formula & space group & system & functional & remark & result \\
\hline
TiN(001)/amorphous SiO$_2$/TiN(001) with an excess of 1.7 O atoms nm⁻² & - & O atom (bonded to 2 Si at 1.62 to 1.64 Å with an angle of 142°; 3.5 Å into the amorphous SiO2 from the electrode's outer plane) in a stack & LAK ΔSCF on r2SCAN geometries & atoms' shifts narrowly missed their lab check; one small model of the interface; the shift's zero is unsure by a few tenths of an eV & O 1s core-level shift with respect to the mean binding energy in a-SiO$_2$ 3–5.5 Å from the metal 0.08 eV \\
a-HfO$_2$-coated a-SiO$_2$ (model structure 2) & - & mean line of the regular O atoms inside the amorphous SiO2 in a stack & r2SCAN ΔSCF on HSE06 geometries & one small model of the interface; includes this model's interface dipole & O 1s binding energy shift relative to the average inside the amorphous HfO$_2$ 1.92 eV \\
amorphous In-Ga-Zn oxide (In:Ga:Zn = 1:1:4) & - & O atom (neighbours Zn at 1.91 Å (which has 3 O), Zn at 1.96 Å (4 O), Zn at 1.98 Å (4 O), Zn at 2.02 Å (4 O); 2.9 Å from the defect) at an O vacancy (charge +2; the missing O was bonded to 1 In, 1 Ga and 1 Zn; nearest metals In at 2.2 Å, Zn at 2.3 Å, Ga at 2.8 Å, Zn at 3.1 Å and Zn at 3.4 Å) & r2SCAN ΔSCF & not checked against measurements; a learned potential made the glass; without the cell's charged background, about 0.2 eV higher per unit of positive charge & XPS chemical shift ΔE$_b$ of the O 1s level relative to its mean in the defect-free film 0.89 eV \\
adsorbate-free Cu (111) facet & - & O atom (bonded to Ru) of intact adsorbed RuO4, areal coverage of 1.14 per square nanometer & PBEsol ΔSCF on r2SCAN+rVV10 geometries & not checked against measurements; a charge-transfer final state, so the main line may lie higher & O 1s XPS chemical shift referenced to O bonded to Ru in the free RuO$_4$ molecule after addition of the adsorbate-free surface's work function -4.67 eV \\
non-crystalline In–Ga–Zn oxide with [In]:[Ga]:[Zn] = 1:1:2 & - & O atom (neighbours Ga at 1.84 Å (which has 4 O), Zn at 1.91 Å (4 O), In at 2.12 Å (5 O)), defect-free quenched configuration #3 & HSE06 ΔSCF on r2SCAN geometries & not checked against measurements; a learned potential made the glass & XPS chemical shift ΔE$_b$ of the O 1s level relative to its mean in the defect-free film -0.67 eV \\
Mo(110)/a-SiO$_2$/Mo(110) (+1.8 O/nm²) & - & O atom (bonded to 1 Si at 1.65 Å and 3 Mo at 2.17 to 2.44 Å; 1.5 Å into the amorphous SiO2 from the electrode's outer plane) in a stack & PBEsol ΔSCF on r2SCAN geometries & atoms' shifts narrowly missed their lab check; one small model of the interface; the stack has a lower, rebuilt form; the shift's zero is unsure by a few tenths of an eV & O 1s core-level shift with respect to the mean binding energy in a-SiO$_2$ 3–5.5 Å from the metal -0.59 eV; initial-state O 1s binding-energy shift, referenced to the average in the a-SiO$_2$ at 3–5.5 Å from the metal 0.91 eV; core-hole screening contribution to the O 1s shift with respect to the average line in the amorphous SiO$_2$ between 3 and 5.5 Å from the metal -1.50 eV \\
non-crystalline In–Ga–Zn oxide with [In]:[Ga]:[Zn] = 2:1:1 & - & O atom (neighbours Zn at 1.99 Å (which has 4 O), In at 2.06 Å (5 O), In at 2.18 Å (6 O); 2.84 Å from the defect) at an O vacancy holding one H (charge -1; as H on metal; the missing O was bonded to 2 In and 2 Zn; nearest metals Zn at 1.5 Å, In at 2.1 Å, In at 2.2 Å, Zn at 2.4 Å and In at 3.4 Å) & HSE06 ΔSCF on r2SCAN geometries & not checked against measurements; a learned potential made the glass; it may ionize in a larger cell; metals trap two of the electrons, and in HSE06 such forms are almost never as stable as charge +1; without the cell's charged background, about 0.2 eV higher per unit of positive charge & XPS chemical shift ΔE$_b$ of the O 1s level relative to its mean in the defect-free film -0.92 eV \\
dehydrated amorphous SiO$_2$ surface exposing strained silicon atoms and bearing 1.4 free OH groups per square nanometer & - & O atom (bonded to H and C, and to Si of the surface) of intact adsorbed EtOH, areal coverage of 0.69 per square nanometer & r2SCAN ΔSCF on r2SCAN+rVV10 geometries & not checked against measurements; one small patch, and a learned potential made the glass; the surface is metastable, as it has a lower form & core-level O 1s binding-energy shift (relative to O bonded to H and C in gaseous EtOH) 2.43 eV; initial-state part of the O 1s shift (relative to O bonded to H and C in gaseous EtOH) 3.70 eV; final-state (screening) part of the O 1s shift (relative to O bonded to H and C in gaseous EtOH) -1.27 eV \\
amorphous SiO2 on amorphous InGaZnO4 & - & O atom (bonded to 1 Si at 1.67 Å, 1 Ga at 1.87 Å and 1 In at 2.45 Å; at the interface) in a stack & PBEsol ΔSCF on HSE06 geometries & atoms' shifts narrowly missed their lab check; one small model of the interface & O 1s binding energy shift relative to the average inside the amorphous InGaZnO$_4$ 1.30 eV; O 1s binding-energy shift in the initial-state approximation, referenced to the mean line inside the amorphous InGaZnO$_4$ layer 0.56 eV; electronic relaxation contribution to the O 1s BE shift from the average over interior oxygen atoms of the amorphous InGaZnO$_4$ 0.74 eV \\
GaN(0001) with its top Ga layer fully capped by OH and H$_2$O in a 3:1 ratio & - & O atom (in ClMoO2; bonded to Mo; accepting an H bond from O; one of 2 alike) of the adsorbed product of the step O-H* + MoO2Cl2 → O-MoO2Cl* + HCl, areal coverage of 0.95 per square nanometer & r2SCAN ΔSCF on r2SCAN+rVV10 geometries & not checked against measurements; the slab has an unscreened polarization field; the surface is metastable, as it has a lower form; the product may have lower forms & E$_B$(O 1s) − E$_B$(O 1s, O bonded to Mo in MoO$_2$Cl$_2$ gas) -3.42 eV; initial-state part of BE(O 1s) − BE(1s of Mo-bonded O in MoO$_2$Cl$_2$ gas) -2.02 eV; final-state contribution to the O 1s core-level shift relative to O bonded to Mo in gas-phase MoO$_2$Cl$_2$ -1.40 eV \\
SiO2 on Si(001) & - & O atom (bonded to 3 Si at 1.76 to 1.85 Å; 1.8 Å from the defect's centre; 4.3 Å into the amorphous SiO2 from the interface) at a Si dangling bond (backed by three O) (charge +1; 3.4 Å into the amorphous SiO2 from the interface) in a stack & HSE06 ΔSCF & atoms' shifts narrowly missed their lab check; one small model of the interface & O 1s CLS vs. mean BE inside defect-free a-SiO$_2$ 2.76 eV \\
La-doped HfO2/SiO2 on Si(001) & - & O atom (bonded to 2 Hf at 2.00 to 2.07 Å and 1 La at 2.46 Å; 0.2 Å into the amorphous HfO2 from the SiO2/HfO2 interface nearest the channel's lower face) in a stack & r2SCAN ΔSCF on HSE06 geometries & atoms' shifts narrowly missed their lab check; one small model of the interface; includes this model's interface dipole & O 1s BE shift (vs. mean line inside the a-SiO$_2$ on top of the channel) -2.29 eV \\
m-hafnium oxide & - & Pd-on-Hf substitution (Pd$_\text{Hf}$), charge -2, atom: O with 3 Hf at 2.03 to 2.15 Å, 3.1 Å from the defect & HSE06 ΔSCF on r2SCAN geometries & such values missed their lab check & O 1s core-level shift relative to the same site in the perfect crystal -1.25 eV; O 1s core-level shift with respect to the site-averaged pristine bulk value -0.99 eV \\
amorphous In-Zn oxide (In:Zn = 2:1) & - & O atom (neighbours Zn at 2.10 Å (which has 4 O), In at 2.13 Å (5 O), In at 2.15 Å (6 O), In at 2.21 Å (6 O)), defect-free, quenched sample 2 & r2SCAN ΔSCF & not checked against measurements; a learned potential made the glass & XPS chemical shift ΔE$_b$ of the O 1s level relative to its mean in the defect-free film 0.23 eV \\
corundum (alumina) & - & interstitial N (N$_\text{i}$), charge -1, atom: O with 1 N at 1.50 Å and 2 Al at 1.81 to 1.88 Å, 1.5 Å from the defect & r2SCAN ΔSCF & such values missed their lab check & O 1s core-level shift relative to the perfect crystal -0.81 eV; initial-state O 1s binding-energy shift with respect to the pristine crystal -0.59 eV; final-state term of the O 1s CLS (referenced to the defect-free bulk) -0.22 eV \\
amorphous In-Ga-Zn oxide (In:Ga:Zn = 3:2:1) & - & O atom (of those within 4 Å) whose 1s level changes most at an O vacancy (charge +2) & r2SCAN ΔSCF & not checked against measurements; a learned potential made the glass; without the cell's charged background, about 0.2 eV higher per unit of positive charge; some sites include a lasting rearrangement of the glass & avg. ΔBE(O 1s) (8 sites, vs. mean O BE of the defect-free film) 0.05 eV; O 1s core-level shift (CLS) from the mean O 1s BE of the defect-free film, minimum across 8 sites -0.66 eV; shift in O 1s core-electron binding energy (ΔCEBE) from the O average of the film without defects, maximum of 8 sites 0.80 eV \\
non-crystalline In–Ga–Zn oxide with [In]:[Ga]:[Zn] = 5:1:3 & - & O atom (of a hydroxyl; neighbours Zn at 2.04 Å (which has 4 O), In at 2.17 Å (5 O), In at 2.25 Å (6 O); H at 1.006 Å; 1.01 Å from the defect) at interstitial H (charge -1; as a hydroxyl; nearest metals Zn at 2.7 Å, In at 2.8 Å, In at 2.8 Å, In at 2.8 Å and Zn at 2.9 Å) & r2SCAN ΔSCF & a learned potential made the glass; it may ionize in a larger cell; metals trap two of the electrons, and in HSE06 such forms are almost never as stable as charge +1; includes a lasting rearrangement of the glass; without the cell's charged background, about 0.2 eV higher per unit of positive charge & XPS chemical shift ΔE$_b$ of the O 1s level relative to its mean in the defect-free film 1.14 eV \\
non-crystalline In–Ga–Zn oxide with [In]:[Ga]:[Zn] = 1:4:1 & - & O atom (neighbours Ga at 1.93 Å (which has 4 O), Zn at 1.97 Å (4 O), In at 2.24 Å (5 O), In at 2.25 Å (4 O); 2.79 Å from the defect) at an O vacancy (charge 0; the missing O was bonded to 1 In and 2 Ga; nearest metals In at 1.1 Å, Ga at 1.5 Å, Ga at 3.2 Å, Ga at 3.3 Å and Ga at 3.4 Å) & LAK ΔSCF on r2SCAN geometries & not checked against measurements; a learned potential made the glass; includes a lasting rearrangement of the glass & XPS chemical shift ΔE$_b$ of the O 1s level relative to its mean in the defect-free film 0.18 eV \\
F–Si(100)(2×1) with one Si–F bond per dimer atom & - & O atom (in OH; bonded to H, and to Si of the surface; donating an H bond to O) of reacted H2O2 (split into 2 × OH (on Si)), areal coverage of 0.85 per square nanometer & HSE06 ΔSCF on r2SCAN+rVV10 geometries & not checked against measurements; other products may be lower & chemical shift ΔE$_b$ of the O 1s photoelectron line, referred to O attached to H and a second O in gas-phase H$_2$O$_2$ -3.05 eV \\
Al$_2$O$_3$/Si(001) interface & - & O atom (bonded to 1 Si at 1.68 Å and 2 Al at 1.91 to 1.99 Å; 1.8 Å from the defect's centre; 1.2 Å into the amorphous Al2O3 from the interface) at an O vacancy (charge 0; 0.2 Å into the amorphous Al2O3 from the interface) in a stack & PBEsol ΔSCF on HSE06 geometries & atoms' shifts narrowly missed their lab check; one small model of the interface; includes a wider rearrangement of the stack & O 1s core-level shift relative to the same atom in the defect-free structure 0.87 eV; initial-state contribution to the O 1s core-level shift relative to the same atom without the defect 1.03 eV; contribution of final-state screening to the oxygen 1s XPS shift compared with the same atom without the defect -0.16 eV \\
Al$_2$O$_3$ (amorphous) on (11$\bar{2}$0) ZnO & - & O atom (bonded to 3 Al at 1.78 to 1.88 Å; 5.8 Å into the amorphous Al2O3 from the interface) in a stack & r2SCAN ΔSCF on HSE06 geometries & atoms' shifts narrowly missed their lab check; one small model of the interface; includes this model's interface dipole & oxygen 1s binding energy minus its average over the interior of the ZnO 0.52 eV \\
IGZO & P2/m, no. 10 & vacancy-Sn pair (V$_\text{O}$–Sn$_\text{Ga}$), Ga and Zn ordered in rows, charge +1, on the O site with 2 Ga at 1.88 to 2.15 Å and 2 Zn at 1.97 Å, atom: O with 1 Ga at 1.86 Å, 2 Zn at 2.01 to 2.02 Å and 1 Sn at 2.25 Å, 2.3 Å from the defect & PBEsol ΔSCF on r2SCAN geometries & such values missed their lab check & O 1s core-level shift relative to the same site in the perfect crystal 0.55 eV; O 1s core-level shift with respect to the site-averaged pristine bulk value 0.65 eV \\
clean TiN(100) surface & - & O atom (in O3Ru; bonded to Ru, and to Ti of the surface; one of 3 alike) of the adsorbed product of the step RuO4 → RuO3* + O*, areal coverage of 0.86 per square nanometer & PBEsol ΔSCF on r2SCAN+rVV10 geometries & not checked against measurements; may be in another magnetic state; the product may have lower forms & O 1s XPS chemical shift referenced to O bonded to Ru in the free RuO$_4$ molecule after addition of the adsorbate-free surface's work function -6.93 eV \\
a-GaZnO (Ga:Zn = 1:2) & - & O atom (of a hydroxyl; neighbours Zn at 2.02 Å (which has 4 O), Zn at 2.05 Å (5 O); H at 0.971 Å; 0.97 Å from the defect) at an O vacancy holding two H (charge +2; as one H on metal and a hydroxyl; the missing O was bonded to 1 Ga and 3 Zn; nearest metals Ga at 1.9 Å, Zn at 1.9 Å, Zn at 2.1 Å, Zn at 2.8 Å and Zn at 3.3 Å) & r2SCAN ΔSCF & a learned potential made the glass; without the cell's charged background, about 0.2 eV higher per unit of positive charge & XPS chemical shift ΔE$_b$ of the O 1s level relative to its mean in the defect-free film 0.80 eV \\